First-principles data

PBE+D3(BJ) run on (100)-oriented rutile tin dioxide surface, 9.7 Å film finished: specific surface energy = 1.4 J/m²